the reactant complex of the gas-phase ligand exchange Rh(C2H4)2(acac) + AlH3 → RhH(C2H4)2 + AlH2(acac), singlet; acac: acetylacetonate; ωB97X-D3(BJ); Rh–O distance (bond broken in the reaction) 2.15 Å; MBO(Rh–O) for the bond broken during the reaction 0.58; Al–H distance (bond broken in the reaction) 1.65 Å; MBO(Al–H) for the bond broken during the reaction 0.69; Rh–H separation for the bond created by the reaction 1.90 Å; Rh-H Mayer bond order (bond formed by the reaction) 0.27
gas-phase silylation Rh(C2H4)2(acac) + SiH4 → Rh(C2H4)2(SiH3) + Hacac, Hacac: acetylacetone (enol), acac: acetylacetonate; ωB97X-D3(BJ); distance between the Rh and O atoms of the reacting bond in the first reactant 2.05 Å; Mayer bond order in reactant 1 of the Rh–O bond involved in the reaction 0.72; Hirshfeld charge of Rh in the first reactant 0.36 e; length of the reacting H–Si bond in the second reactant 1.48 Å; MBO of the reacting H–Si bond in reactant 2 0.96
gas-phase protolysis Rh(acac)3 + HCl → Rh(acac)2Cl + Hacac, Hacac: acetylacetone (enol), acac: acetylacetonate; ωB97X-D3(BJ); distance between the Rh and O atoms of the reacting bond in the first reactant 2.00 Å; Mayer bond order in reactant 1 of the Rh–O bond involved in the reaction 1.11; Hirshfeld charge of Rh in the first reactant 0.56 e; length of the reacting H–Cl bond in the second reactant 1.28 Å; MBO of the reacting H–Cl bond in reactant 2 0.99
gaseous RhOF⁺, doublet, cation of: fluorooxorhodium; ωB97X-D3(BJ); internuclear separation R(Rh–O) 1.602 Å; internuclear separation R(Rh–F) 1.786 Å; angle between the Rh–F and Rh–O bonds 145 °
gaseous RhO⁺, triplet, cation of: rhodium monoxide; ωB97X-D3(BJ); internuclear separation R(Rh–O) 1.633 Å
gaseous Rh(acac)(CO)⁺, doublet, cation of: (acetylacetonato)(carbonyl)rhodium; ωB97X-D3(BJ); distance from the rhodium centre to a ligand oxygen atom 1.936 Å; distance from the rhodium centre to a ligand carbon atom 1.994 Å; C-Rh-O bond angle (min.) 88 °; largest C–Rh–O bond angle 177 °; θ(O–Rh–O) 95 °
product complex of the gas-phase silylation Rh(C2H4)2(acac) + Si2H6 → Rh(C2H4)2(SiH3) + SiH3OC(CH3)(CHC(CH3)(O)), singlet; acac: acetylacetonate; ωB97X-D3(BJ); Rh–O distance (bond broken in the reaction) 3.33 Å; MBO(Rh–O) for the bond broken during the reaction 0.00; bond length d_Si–Si of the cleaving bond 3.91 Å; MBO(Si–Si), bond broken by the reaction 0.06; Rh–Si separation for the bond created by the reaction 2.30 Å; Rh-Si Mayer bond order (bond formed by the reaction) 0.96
the gas-phase protolysis Rh(acac)(cod) + N2H4 → Rh(NH2NH)(cod) + Hacac, Hacac: acetylacetone (enol), acac: acetylacetonate, cod: 1,5-cyclooctadiene; ωB97X-D3(BJ); distance between the Rh and O atoms of the reacting bond in the first reactant 2.05 Å; Mayer bond order in reactant 1 of the Rh–O bond involved in the reaction 0.70; Hirshfeld charge of Rh in the first reactant 0.34 e; length of the reacting H–N bond in the second reactant 1.02 Å; MBO of the reacting H–N bond in reactant 2 0.99